Calculated properties

compound	system	method	remark	activation enthalpy at 298 K (one step, from separated reactants) [kJ/mol]	Gibbs energy of activation at 298 K and 1 bar (one step, from separated reactants) [kJ/mol]	Gibbs energy of activation at 500 K and 1 bar (one step, from separated reactants) [kJ/mol]	Gibbs energy of activation at 700 K and 1 bar (one step, from separated reactants) [kJ/mol]
gas-phase reaction Ru(allyl)2(cod) + H2 → Ru(allyl)H(cod) + propene	cod: 1,5-cyclooctadiene	ωB97M-V//PBE0-D3(BJ)	not checked against measurements; oxidative addition wasn't searched	111.2	139	161	184